First-principles data

gas-phase reaction Cu(acac)(PEt3) → Cu(acac) + PEt3, acac: acetylacetonato | PBE0-D3(BJ) | Cu-P bond distance to the departing ligand in the reactant complex 2.126 Å | total Wiberg-Mayer bond index to the leaving ligand 0.55 | inverse compliance constant of the breaking bond 174 N/m | net Bader charge on the leaving group in the reactant 0.23 e | non-ZPE-corrected dissociation energy to fragments in their unrelaxed geometries 220 kJ/mol